First-principles data

With r²SCAN + spin-orbit coupling, we obtain for inverse spinel magnesium ferrite in P4_122, no. 91 an E_MAE of 0.021 meV per magnetic atom. With r2SCAN, we obtain for Cs4NaMn3Br12 in Im-3m, no. 229 a TC of 126 K, a mean-field ordering temperature of 225 K, a Curie–Weiss temperature of 225 K and a magnon bandwidth of 54 meV. Calculations on Fe_Te in Bi6TeO12 in R-3, no. 148 with r²SCAN+rVV10 with HSE06 band edges (remark: further charges may be stable) yield a classical electron capture barrier ΔEb (initial charge -2) of 0.24 eV and a peak emission energy Eem for electron capture at charge -2 (if radiative) of 0.95 eV. Calculations on NiAgAu2 in P4/mmm with r2SCAN yield a zz component of the Au electric-field-gradient tensor in its principal axis system of 3.78 ×10²¹ V/m², an EFG asymmetry parameter η at the Au site of 0.00, a modulus of the gold nuclear quadrupole coupling e²Qq/h of 50.1 MHz and a maximum gold nuclear quadrupole resonance (NQR) frequency of 25.0 MHz.